We ran PBEsol on TiNi2Al5 (P2/m, monoclinic) (remark: without LO-TO splitting) and found that its highest zone-center phonon is 436 cm⁻¹.